Calculated properties

At the GGA-PBEsol level, the (010) surface plane of monoclinic Zr2IrP (P21/m, #11) (film thickness 7.6 Å) shows a density of states within about 0.2 eV of the Fermi energy of 0.741 states/eV per atom.
According to r²SCAN, Nb5W4Mo (P4/mmm) has a density of states within about 0.2 eV of the Fermi energy of 0.663 states/eV per atom.
At the r²SCAN level, a neutral vacant In site (Va(In)) in orthorhombic InAlBSb3 (Imm2, #44) (30 atoms per supercell) shows a mean outward NN displacement Δr around the defect of -0.370 Å and a max. displacement of host atoms of 0.510 Å.
According to optB88-vdW, a neutral P vacancy in KNa2Au3P2 (R-3m) (32-atom cell, from the pure elements) (remark: doubtful: it includes the strain energy of another functional's geometry) has an energy of formation of 1.63 eV.
At the PET-OMAD-S (machine-learned potential) level, In substituting for Ga (site 1 of 4) in Ga4PSb3 (R3m) (1 in 16) shows a substitutional energy of 0.45 eV.
At the HSE level, Hg-site Bi (Bi(Hg)) in monoclinic HgCN2 (P21/c, #14) (1 out of 8) (remark: doubtful) shows a theoretical widest band gap in the vicinity of the Fermi level of 1.472 eV.
According to r²SCAN, In-site Ga (Ga(In)) (site 2 of 2) in monoclinic In2Al5As5Sb2 (Cm, #8) (1 out of 6) has a unit-cell parameter a of 7.251 Å, a b of 4.186 Å, a c of 24.04 Å, a mean distance between the dopant and its 4 nearest neighbours of 2.514 Å and a per-atom volume change ΔV/V_0 of -1.071 %.
At the r²SCAN level, a neutral V-on-Ir antisite (site 2 of 2) in VMoIr6 (P-6m2) (24-atom cell) shows a mean outward NN displacement Δr around the defect of -0.013 Å and a max. displacement of host atoms of 0.061 Å.
According to SevenNet-0 (machine-learned potential), hexagonal Ru3Ni (P-6m2, #187) has a frequency of the lowest Γ-point optical mode (negative values denote imaginary frequencies) of 65.92 1/cm.
At the r²SCAN level, Ni substituting for Ir (next to 6 Ir, 4 Mg and 4 Zr) in MgZr2Ir3 (P4/mmm) (1 in 12) shows a density of states within about 0.4 eV of the Fermi energy of 0.509 states/eV per atom.
According to DD-r2SCANH, Bi substituting for Si (6-fold site) in BaSi4O9 (P-6c2) (1 in 8) has a theoretical widest band gap in the vicinity of the Fermi level of 3.691 eV, a theoretical ε(lowest unoccupied) − ε(highest occupied) of 2.897 eV, a net magnetic moment of the simulation cell (spin only) of 1 μB and a maximum local spin moment of 0.246 μB.
At the SOGGA level, the (001) surface plane of monoclinic Zr8CN2 (C2/m, #12) (film thickness 4.9 Å) (remark: doubtful: it includes the strain energy of another functional's geometry) shows a surface energy σ of 1.74 J/m2.
According to GGA-PBEsol, rhombohedral LaCoH6 (R-3m, #166) has a unit-cell parameter a of 4.494 Å and a c of 11.02 Å.
According to GGA-PBEsol, the (110) surface plane of tetragonal Ti3Co2Al (P4/mmm, #123) (film thickness 4.0 Å) has a surface energy σ of 1.94 J/m2.
At the HISS level, the (100) surface of SnGe5 (Cmc21) (12.3 Å film, hydrogen-capped) shows a theoretical bandgap energy of 1.62 eV.
At the r2SCAN+SOC level, the (11-20) surface plane of rhombohedral Ru6Pt (R-3m, #166) (film thickness 5.4 Å) (remark: doubtful: it includes the strain energy of another functional's geometry) shows a surface energy σ of 2.84 J/m2.